First-principles data

When Rh3Sn7 in Im-3m is calculated with optB88-vdW, the density of electronic states g(E) within roughly 0.4 eV on either side of the Fermi level is 0.418 states/eV per atom.
When the (10$\bar{1}$0) facet of Cu$_2$FeAlO$_4$ in P$\bar{3}$m1 (4.9 Å slab) is calculated with r2SCAN+rVV10, the ionization potential is 5.0 eV.
When a Zn substitutional on Ge (Zn$_{Ge}$) in A15 Mo$_3$Ge in Pm$\bar{3}$n (1 out of 8) is calculated with LDA (remark: doubtful: it includes the strain energy of another functional's geometry), the substitution energy E$_{sub}$ is 0.3 eV.
We ran r²SCAN on the (10$\bar{1}$1) facet of Mn$_3$Ga$_4$ in R$\bar{3}$m (3.5 Å slab) and found that its total magnetic moment per atom is 1.6 μB per atom.
When a Mn substitutional on Hf (Mn$_{Hf}$) (14-fold site) in Hf$_3$GaC in Cmcm (16.7% Mn doping) is calculated with GGA-PBEsol, the length of lattice vector a is 3.271 angstrom, the unit-cell parameter b is 11.46 angstrom, the lattice constant c is 8.396 angstrom, the ⟨d$_{NN}$⟩ (dopant site, 2-fold coordination) is 2.055 angstrom and the change in average atomic volume is -5.283 %.
We ran r²SCAN on a Be substitutional on Si (Be$_{Si}$) (site 1 of 2) in FeSi$_2$ in Cmce (6.25% Be doping) and found that its calculated occupied-unoccupied gap is 0.197 eV.
When TiTaCN in R3m is calculated with r²SCAN, the length of lattice vector a is 3.086 angstrom, the lattice constant c is 15.20 angstrom, the mass per unit volume is 10.13 g/cc, the average nearest-neighbour interatomic distance is 2.164 angstrom and the smallest interatomic separation is 2.132 angstrom.
When an Ir substitutional on Sr (Ir$_{Sr}$) in tausonite (SrTiO$_3$) (1 out of 8) is calculated with GGA-PBEsol (remark: doubtful: the cell's symmetry or starting geometry may have kept it from a lower structure), the substitution energy E$_{sub}$ is 11.8 eV.